DFT results

GeSi₇ (P4̄3m, cubic) | HSE06 + SOC | undoped carriers of each sign (600 K) 4e+15 per cm³ | undoped carriers of each sign (900 K) 1.9e+17 per cm³
AgCuInGaTe₄ (I4̄, tetragonal) | r2SCAN + SOC (remark: The undoped crystal's own electrons and holes change the coefficient by 10 μV/K or more up to 10¹⁸ per cm³ at 600 K and up to 10¹⁹ at 900 K, and the second set's often at heavier doping and lower temperature too. Those values, of which some even have their sign reversed, hang on the gap, and on giving electrons and holes the same relaxation time. r2SCAN usually makes a gap too narrow. HSE06 gives these bands a gap of 0.90 eV) | undoped carriers of each sign (300 K) 4.6e+14 per cm³ | undoped carriers of each sign (600 K) 1.1e+17 per cm³ | undoped carriers of each sign (900 K) 1e+18 per cm³